We ran r2SCAN molecular dynamics on one impact of a neutral 25 eV Xe atom on monoclinic-phase HfO2(-111) without adsorbates (θi = 0°, aimed at a spot 0.1 Å from the highest-lying Hf atom, trajectory line 1.69 Å from O lying at the top and 0.10 Å from Hf lying 0.9 Å below the top, T = 0 K, depth counted down from the host's highest atom, negative above it) (remark: one trajectory, not a mean) and found that its distance from the projectile to its nearest atom (at 1.3 fs) is 4.22 Å, its distance from the projectile to its nearest atom (at 11.6 fs) is 3.66 Å, its distance from the projectile to its nearest atom (at 22.3 fs) is 3.11 Å, its distance from the projectile to its nearest atom (at 33 fs) is 2.63 Å, its distance from the projectile to its nearest atom (at 43.8 fs) is 2.24 Å and its distance from the projectile to its nearest atom (at 55.7 fs) is 1.89 Å.

When one impact of a neutral 25 eV He atom on Br-passivated 2×1 Si(100) surface with each dimer atom capped by a single Br (incident along the surface normal, aim point 0.1 Å from the topmost Si, trajectory 0.77 Å from Br (2.1 Å above the top) and 0.10 Å from a top Si, T = 0 K, depth measured down from the topmost host atom (negative above)) is calculated with r2SCAN molecular dynamics (remark: one trajectory, not a mean), the distance from the projectile to its nearest atom (at 11.2 fs) is 1.73 Å, the distance from the projectile to its nearest atom (at 13.3 fs) is 1.63 Å, the distance from the projectile to its nearest atom (at 35.7 fs) is 1.63 Å, the distance from the projectile to its nearest atom (at 57.4 fs) is 2.12 Å, the distance from the projectile to its nearest atom (at 82.3 fs) is 1.92 Å and the distance from the projectile to its nearest atom (at 103.3 fs) is 3.02 Å.